Calculated properties

alpha-WB in I41/amd by TM -> average DOS within approximately ±0.2 eV of the Fermi level 0.296 states/eV per atom
intermetallic Al3NiRu in P3m1, No. 156 by DFT-r2SCAN -> average DOS within approximately ±0.2 eV of the Fermi level 0.603 states/eV per atom, G_H 69.57 GPa, E_VRH 180.5 GPa, elastic tensor component C11 226.2 GPa, elastic tensor component C12 101.1 GPa, elastic tensor component C13 97.87 GPa